Simulation summary

When a neutral Zr vacancy in ZrO2 (Ccce) (under +2% of biaxial strain in the (110) plane, 24-atom cell) is calculated with PBEsol, the average outward displacement of the defect's nearest neighbors is 0.212 Å and the greatest distance moved by any host atom is 0.279 Å.
When the WMoSi$_{4}$(100) surface (C2/m) (11.7 Å slab) is calculated with PBE (remark: doubtful: it includes the strain energy of another functional's geometry), the surface energy is 2.43 J/m2.